First-principles data

wurtzite gallium antimonide by PET-OMAD-S (machine-learned potential) => volume per atom 28.5 Å^3/atom
AlGaSc6C2 (P4/mmm, no. 123) by PET-OMat-S (machine-learned potential) => arithmetic mean of the Voigt and Reuss shear moduli 81.42 GPa, Young's modulus (Voigt–Reuss–Hill average) 191.3 GPa, single-crystal elastic constant C11 213.2 GPa, single-crystal elastic constant C12 40.23 GPa, single-crystal elastic constant C13 40.17 GPa, single-crystal elastic constant C33 214.1 GPa
VBrCl (Cm), +1% uniaxial strain along [100] by PBE+D3(BJ) => largest atomic spin magnetic moment 2.336 μ_B, elastic strain energy 0.357 meV/atom, uniaxial tensile stress (negative in compression) 0.511 GPa
Rh6ScC2S2 (Pm, no. 6) by PET-OMAD-S (machine-learned potential) => E_form -0.23 eV/atom
TiNb2CN2 (P-3m1) by MACE-MPA-0 (machine-learned potential) => bulk modulus B0 297 GPa
AsSbSeTe2, 2D sheet, biaxial strain ε∥ = +6% by DFT-PBE (remark: without LO-TO splitting) => highest Γ-point phonon frequency 173 cm^-1
Ga5PAs4 (R3m, no. 160) by GFN1-xTB (tight binding) => volume per atom 23.7 Å^3/atom
Pb3Sn2Ge5 (R3m, no. 160) by PET-OMAD-S (machine-learned potential) (remark: without LO-TO splitting) => highest Γ-point phonon frequency 209 cm^-1
HfAlTaN3 (P3m1) by PET-OMat-S (machine-learned potential) => single-crystal elastic constant C44 157.4 GPa, Poisson's ratio from the Hill-averaged bulk and shear moduli 0.295, polycrystalline P-wave velocity 6.095 km/s, polycrystalline transverse sound velocity 3.288 km/s, θD from elastic constants 500.7 K
GaAl2P3 (P3m1) by DFT-PBE => volume per atom 20.9 Å^3/atom
IrFe2NiO6 (P-1, no. 2) by PBE+U => E_form -1.33 eV/atom
Ba3TaTi2O9 (P4/mmm) by SevenNet-l3i5 (machine-learned potential) => arithmetic mean of the Voigt and Reuss shear moduli 85.09 GPa, Young's modulus (Voigt–Reuss–Hill average) 211.7 GPa, single-crystal elastic constant C11 278.7 GPa, single-crystal elastic constant C12 99.32 GPa, single-crystal elastic constant C13 82.97 GPa, single-crystal elastic constant C33 183.0 GPa